[r²SCAN+D3(BJ)] C6H10N2O4 (Ibam, No. 72) (remark: without LO-TO splitting): highest zone-center phonon frequency = 3235 cm-1
[WC] Ga3AuSc2 (P3m1, No. 156), +3.6% shear strain between [0001] and [11-20]: density of states within about 0.2 eV of the Fermi level = 0.262 states/eV per atom
[PBEsol+D3] LaSiO (R-3m, No. 166): volume = 19.5 Å³/atom
[PBEsol] W4Ta5 (P-3m1, No. 164), on the lattice of Cr5W4: mean distance to the nearest neighbour = 2.557 Å, mean distance from the Ta site to its 8 nearest neighbours = 2.586 Å
[r2SCAN] USi3 (Pm-3m): density of states within about 0.2 eV of the Fermi level = 0.687 states/eV per atom, mean Fermi velocity = 4.580 10⁵ m/s
[r2SCAN] VNa3Te4 (P-43m, No. 215): calculated smallest direct gap = 1.403 eV
[PBEsol] CrAs (I41md), on the lattice of VAs: density of states within about 0.2 eV of the Fermi level = 0.932 states/eV per atom, mean Fermi velocity = 1.421 10⁵ m/s, spin polarisation near the Fermi level = 55.10 %, largest spin moment on one atom = 1.011 μB; vs experiment: unstrained CrAs (MnP type, Pnma): ordered moment 1.7 μB (for Cr)
[SevenNet-0 (machine-learned potential)] NiMnTe (R3m, No. 160): volume = 17.5 Å³/atom
[PBEsol] TiTe2, free-standing 2D crystal: lowest optical phonon at the zone centre (negative if imaginary) = 95.07 cm⁻¹
[PBE0] BiLiS (P2_1/m, No. 11): calculated smallest direct gap = 0.570 eV
[PBEsol] GaRhLi2 (F-43m, No. 216), +2.4% biaxial strain in the (001) plane, other dimensions held: lowest optical phonon at the zone centre (negative if imaginary) = 159.3 cm⁻¹
[AM05] HfSiO4 (F-43m, No. 216), +2.4% uniaxial strain along [110]: energy relative to the unstrained cell = 2.642 meV/atom, uniaxial stress, positive in tension = 1.544 GPa